Computed values

crystal & functional & remark & log10 of the doping limit per cm³ \\
\hline
4H-SiC, doped with 10^18.7 cm⁻³ Al, grown at 1700 °C with anion share 1 & HSE06 defect energies in mass action & in holes, at the solubility limit & 18.47 \\